DFT results

We ran r2SCAN on the B-doped Σ3 (112)[1-10] symmetric tilt grain boundary of fcc Cu (interstitial, 6.39 solute atoms per nm²) (remark: the solute changed the boundary's structure) and found that its closest B-Cu approach is 2.07 Å, its shortest B-B contact is 2.53 Å, its q_Bader(B solute) is -0.27 e and its change in grain boundary normal expansion with respect to the clean boundary is 0.35 Å.